Calculated properties

N substituting for O near the a-Al2O3/a-InGaZnO4 interface, 0.2 Å into the amorphous InGaZnO4 from interface 1 by TASK (remark: one site in one model; includes a wider rearrangement of the stack; the same calculation in HSE06 missed its lab check) → +4/+2 trap level above the valence band edge of amorphous InGaZnO4 1.05 eV, +2/0 trap level above the valence band edge of amorphous InGaZnO4 1.11 eV, +2/-1 trap level above the valence band edge of amorphous InGaZnO4 1.16 eV
near-interface oxygen vacancy in a-SiO2/a-InGaZnO4, 0.8 Å into the amorphous InGaZnO4 from interface 1, at a site bonded to 1 Ga + 1 In + 1 Si by TASK (remark: one site in one model; the glass itself may hold the carrier; a lower structure may be missing; the same calculation in HSE06 missed its lab check) → +2/0 trap level above the valence band edge of amorphous InGaZnO4 2.14 eV
an O vacancy near the interface of amorphous HfO2 on amorphous InGaZnO4, 6.4 Å into the amorphous InGaZnO4 from interface 1, at a site bonded to 1 Ga + 2 In + 1 Zn by DFT (r2SCAN) (remark: one site in one model; one charge is only metastable; the defect moves or rebonds away from this site; not converged with the cell's size; a lower structure may be missing; the same calculation in HSE06 missed its lab check) → +2/+1 trap level above the valence band edge of amorphous InGaZnO4 3.61 eV